We ran MACE-MPA-0 (machine-learned potential) on the (010) face of orthorhombic SeSnTe (Pnma) (4.0 Å thin film) and found that its surface energy is 0.13 J/m².
We ran r2SCAN meta-GGA on tetragonal AgGaSn2 (P4/mmm) and found that its formation energy is 0.18 eV per atom.